DFT results

With DFT (PBEsol), we obtain for orthorhombic Al2PAsO8 (Cmmm) (remark: without LO-TO splitting) a top zone-centre optical mode of 864 cm^-1.

With optB88-vdW, we obtain for tetragonal Nb2Co (I4/mcm) (remark: without LO-TO splitting) a top zone-centre optical mode of 302 cm^-1.

Calculations on tetragonal YZnCuSi2 (I-4m2) with DFT (PBEsol) (remark: without LO-TO splitting) yield a top zone-centre optical mode of 474 cm^-1.

With SevenNet-0+D3(BJ) (machine-learned potential), we obtain for trigonal In3Ga3S3Te2Se (P31m) (remark: without LO-TO splitting) a top zone-centre optical mode of 263 cm^-1.